wurtzite zinc selenide, +2% (0001) biaxial strain; GGA-PBE; min. optical phonon freq. at Γ (imag. as negative) 53.15 cm^-1
PbGeSi$_{14}$ [P$\bar{4}$2m]; GGA-PBE; B$_{0}$ 79 GPa
BAlP2 [P-4m2]; rVV10; V/N 16.2 Å^3/atom
wurtzite InAs [P63mc]; GGA-PBEsol; min. optical phonon freq. at Γ (imag. as negative) 36.45 cm^-1